First-principles data

Task: estimate the HSE06 with spin–orbit coupling result for the junction between In0.125Al0.125Ga0.75N and GaN, strained to GaN (0001) (remark: this method failed a lab check: barrier for holes).
Answer: valence band step from GaN to In0.125Al0.125Ga0.75N 0.026 eV

Q: What does HSE06 with spin–orbit coupling give for the junction between In0.9375Ga0.0625Sb and In0.375Ga0.625Sb, strained to In0.6875Al0.3125Sb (110) (remark: a layer has next to no gap)?
A: The valence band step from In0.375Ga0.625Sb to In0.9375Ga0.0625Sb is -0.008 eV and the computed band gap of In0.9375Ga0.0625Sb is 0.116 eV.